Simulation summary

## Al4SnSb in P4/mmm
GGA-PBEsol results
heat of formation: 0.20 eV per atom

## MgY3C in Pm-3m
HSE06 results
remark: doubtful: it includes the strain energy of another functional's geometry
heat of formation: -0.32 eV per atom

## Au4Ga3 in I4/mmm
GGA-PBEsol results
heat of formation: -0.18 eV per atom

## hexagonal Sr2Ag6AlGa3 intermetallic in P-6m2, no. 187
PET-OMat-S (machine-learned potential) results
heat of formation: -0.26 eV per atom

## rhombohedral Ga4PAs2Sb in R3m, no. 160
r²SCAN results
heat of formation: -0.37 eV per atom

## triclinic P4SeS in P-1, no. 2
r2SCAN+D4+SOC results
remark: doubtful: it includes the strain energy of another functional's geometry
heat of formation: -0.03 eV per atom

## tetragonal Ta4MoPd intermetallic in P4/mmm, no. 123
AM05 results
heat of formation: -0.13 eV per atom

## rhombohedral Cd5SSe4 in R3m, no. 160
SCAN results
remark: doubtful: it includes the strain energy of another functional's geometry
heat of formation: -0.70 eV per atom